First-principles data

Within r2SCAN meta-GGA, an O atom (bonded to 1 In, 1 Ga and 2 Zn; 2.80 Å from the defect) at an O vacancy holding two H (charge +2; as one H on metal and a hydroxyl; the missing O was bonded to 3 In and 1 Zn; nearest metals In at 2.0 Å, In at 2.3 Å, In at 2.4 Å, Zn at 2.4 Å and Zn at 3.0 Å) in amorphous form of InGaZnO<sub>4</sub> (remark: not checked against measurements; a learned potential made the glass; without the cell's charged background, about 0.2 eV higher per unit of positive charge; with the core hole its sign may differ) is found to have an initial-state ΔBE(O 1s) vs. the O mean in the defect-free film of -0.08 eV and an O 1s binding energy shift in the initial-state approximation, relative to the same atom without the defect of 0.14 eV.
Within r2SCAN meta-GGA, an O atom (of a hydroxyl; neighbours Zn at 1.95 Å (which has 4 O), Zn at 2.13 Å (4 O), In at 2.22 Å (6 O); H at 0.996 Å; 1.0 Å from the defect) at interstitial H (charge -1; as a hydroxyl; nearest metals Zn at 2.3 Å, Zn at 2.4 Å, In at 2.5 Å, Ga at 2.6 Å and Ga at 2.8 Å) in amorphous In-Ga-Zn oxide (In:Ga:Zn = 1:1:2) (remark: not checked against measurements; a learned potential made the glass; it may ionize in a larger cell; metals trap two of the electrons, and in HSE06 such forms are almost never as stable as charge +1; without the cell's charged background, about 0.2 eV higher per unit of positive charge; with the core hole its sign may differ) is found to have an initial-state ΔBE(O 1s) vs. the O mean in the defect-free film of 0.30 eV and an O 1s binding energy shift in the initial-state approximation, relative to the same atom without the defect of 0.77 eV.
An O atom (bonded to 1 In, 1 Ga and 1 Zn; 2.98 Å from the defect) at an O vacancy holding two H (charge +2; as one H on metal and a hydroxyl; the missing O was bonded to 3 In; nearest metals In at 1.8 Å, In at 2.5 Å, In at 2.7 Å, Zn at 3.3 Å and In at 3.5 Å) in amorphous phase of In-Ga-Zn-O with 3:1:1 cation stoichiometry was studied in r2SCAN meta-GGA (remark: not checked against measurements; a learned potential made the glass; without the cell's charged background, about 0.2 eV higher per unit of positive charge; with the core hole its sign may differ), where its initial-state ΔBE(O 1s) vs. the O mean in the defect-free film equals -0.79 eV and its O 1s binding energy shift in the initial-state approximation, relative to the same atom without the defect equals -0.01 eV.
An O atom (bonded to 1 In, 1 Ga and 2 Zn; 3.16 Å from the defect) at an O vacancy holding one H (charge -1; as H on metal; the missing O was bonded to 2 In, 1 Ga and 1 Zn; nearest metals Ga at 1.9 Å, Zn at 1.9 Å, In at 2.1 Å, In at 2.3 Å and In at 3.7 Å) in amorphous phase of In-Ga-Zn-O with 3:1:2 cation stoichiometry was studied in r2SCAN meta-GGA (remark: not checked against measurements; a learned potential made the glass; metals trap two of the electrons, and in HSE06 such forms are almost never as stable as charge +1; without the cell's charged background, about 0.2 eV higher per unit of positive charge; with the core hole its sign may differ), where its initial-state ΔBE(O 1s) vs. the O mean in the defect-free film equals -0.34 eV and its O 1s binding energy shift in the initial-state approximation, relative to the same atom without the defect equals 0.03 eV.
An O atom (bonded to 3 In and 1 Ga; 2.92 Å from the defect) at an O vacancy holding two H (charge 0; as two H on metals; the missing O was bonded to 1 In and 2 Ga; nearest metals Ga at 1.9 Å, Ga at 2.0 Å, In at 2.2 Å, In at 3.2 Å and Ga at 3.2 Å) in a-In-Ga-O (cation ratio In:Ga = 1:1) was studied in r2SCAN meta-GGA (remark: not checked against measurements; a learned potential made the glass; with the core hole its sign may differ), where its initial-state ΔBE(O 1s) vs. the O mean in the defect-free film equals -0.39 eV and its O 1s binding energy shift in the initial-state approximation, relative to the same atom without the defect equals -0.07 eV.
An O atom (bonded to 4 In; 3.73 Å from the defect) at an O vacancy (charge 0; the missing O was bonded to 3 In and 1 Ga; nearest metals In at 1.8 Å, Ga at 1.9 Å, In at 2.6 Å, In at 3.4 Å and In at 3.6 Å) in amorphous phase of In-Ga-Zn-O with 2:1:1 cation stoichiometry was studied in r2SCAN meta-GGA (remark: not checked against measurements; a learned potential made the glass; with the core hole its sign may differ), where its initial-state ΔBE(O 1s) vs. the O mean in the defect-free film equals -0.03 eV and its O 1s binding energy shift in the initial-state approximation, relative to the same atom without the defect equals -0.02 eV.
Within r2SCAN meta-GGA, an O atom (bonded to 3 In and 1 Ga; 3.32 Å from the defect) at an O vacancy holding one H (charge -1; as H on metal; the missing O was bonded to 2 In and 1 Ga; nearest metals In at 1.4 Å, In at 1.9 Å, Ga at 2.2 Å, In at 3.4 Å and In at 3.4 Å) in a-In-Ga-O (cation ratio In:Ga = 2:1) (remark: not checked against measurements; a learned potential made the glass; metals trap two of the electrons, and in HSE06 such forms are almost never as stable as charge +1; without the cell's charged background, about 0.2 eV higher per unit of positive charge; with the core hole its sign may differ) is found to have an initial-state ΔBE(O 1s) vs. the O mean in the defect-free film of 0.46 eV and an O 1s binding energy shift in the initial-state approximation, relative to the same atom without the defect of 0.27 eV.
An O atom (bonded to 2 In and 1 Zn; to 2 In and 2 Zn without the defect; 2.84 Å from the defect) at interstitial H (charge -1; as H on metal; nearest metals Zn at 1.7 Å, Zn at 1.8 Å, Zn at 2.7 Å, Zn at 3.1 Å and Zn at 3.2 Å) in amorphous In-Ga-Zn oxide (In:Ga:Zn = 5:1:6) was studied in r2SCAN meta-GGA (remark: not checked against measurements; a learned potential made the glass; usually not the lowest form at this charge; without the cell's charged background, about 0.2 eV higher per unit of positive charge; with the core hole its sign may differ), where its initial-state ΔBE(O 1s) vs. the O mean in the defect-free film equals -0.29 eV and its O 1s binding energy shift in the initial-state approximation, relative to the same atom without the defect equals -0.22 eV.
An O atom (bonded to 1 In and 2 Zn; 1.58 Å from the defect) at interstitial H (charge -1; as a hydroxyl; nearest metals Zn at 2.4 Å, Zn at 2.4 Å, Zn at 2.5 Å, In at 2.7 Å and In at 3.0 Å) in amorphous In-Zn oxide (In:Zn = 1:1) was studied in r2SCAN meta-GGA (remark: not checked against measurements; a learned potential made the glass; it may ionize in a larger cell; metals trap two of the electrons, and in HSE06 such forms are almost never as stable as charge +1; without the cell's charged background, about 0.2 eV higher per unit of positive charge; with the core hole its sign may differ), where its initial-state ΔBE(O 1s) vs. the O mean in the defect-free film equals -0.70 eV and its O 1s binding energy shift in the initial-state approximation, relative to the same atom without the defect equals -0.17 eV.
An O atom (bonded to 3 Ga; 3.58 Å from the defect) at interstitial H (charge -1; as a hydroxyl; nearest metals In at 2.7 Å, In at 2.7 Å, In at 2.7 Å, Ga at 2.8 Å and In at 3.2 Å) in a-In-Ga-O (cation ratio In:Ga = 3:1) was studied in r2SCAN meta-GGA (remark: not checked against measurements; a learned potential made the glass; metals trap two of the electrons, and in HSE06 such forms are almost never as stable as charge +1; includes a lasting rearrangement of the glass; without the cell's charged background, about 0.2 eV higher per unit of positive charge; with the core hole its sign may differ), where its initial-state ΔBE(O 1s) vs. the O mean in the defect-free film equals 0.50 eV and its O 1s binding energy shift in the initial-state approximation, relative to the same atom without the defect equals 0.19 eV.
Within r2SCAN meta-GGA, an O atom (bonded to 1 In, 1 Ga and 1 Zn; 3.72 Å from the defect) at an O vacancy (charge +2; the missing O was bonded to 1 In and 2 Ga; nearest metals In at 1.8 Å, Ga at 1.9 Å, Ga at 2.2 Å, Ga at 3.5 Å and Zn at 3.7 Å) in amorphous phase of In-Ga-Zn-O with 1:2:1 cation stoichiometry (remark: not checked against measurements; a learned potential made the glass; includes a lasting rearrangement of the glass; without the cell's charged background, about 0.2 eV higher per unit of positive charge; with the core hole its sign may differ) is found to have an initial-state ΔBE(O 1s) vs. the O mean in the defect-free film of 0.04 eV and an O 1s binding energy shift in the initial-state approximation, relative to the same atom without the defect of 0.11 eV.
Within r2SCAN meta-GGA, an O atom (bonded to 1 In, 2 Ga and 1 Zn; 3.42 Å from the defect) at interstitial H (charge +1; as a hydroxyl; nearest metals Ga at 2.2 Å, Ga at 2.5 Å, Ga at 2.7 Å, In at 2.8 Å and Ga at 3.3 Å) in amorphous In-Ga-Zn oxide (In:Ga:Zn = 2:2:1) (remark: not checked against measurements; a learned potential made the glass; without the cell's charged background, about 0.2 eV higher per unit of positive charge; with the core hole its sign may differ) is found to have an initial-state ΔBE(O 1s) vs. the O mean in the defect-free film of -0.08 eV and an O 1s binding energy shift in the initial-state approximation, relative to the same atom without the defect of 0.01 eV.